Computed values

- SiO₂(101) surface in the α-cristobalite phase with a silanol number of 4.9 OH/nm² (single silanols), etch step (*O)3Si(CF3) + HF(g) → (*O)3SiF + CHF3(g) (HF replacing CF3), 1.63 nm² supercell: HSE06-D3(BJ)//r²SCAN+rVV10 with a CCSD(T) cluster correction (remark: not checked against measurements) pre-reaction adsorption energy (negative = favorable) -0.66 eV, ΣE(isolated products) − ΣE(isolated reactants) -1.90 eV, ΔE (separated reactants → adsorbed products) -2.14 eV, E_des of the gaseous product 0.24 eV
- Cl-covered Si(001)-2×1, reaction SiH4(g) + Cl* → SiH3* + HCl(g) (exchange with a surface group; the two bonds swap partners) at a surface Si atom, 2.36 nm² cell: HSE06-D3(BJ)//r²SCAN+rVV10 (remark: not checked against measurements) adsorption energy prior to reaction, negative for binding -0.16 eV